First-principles data

When monoclinic Cs5H3F2 (C2/m) (under biaxial strain of +2.4% in the (001) plane, other dimensions fixed) is calculated with PBEsol, the ε_s is 12.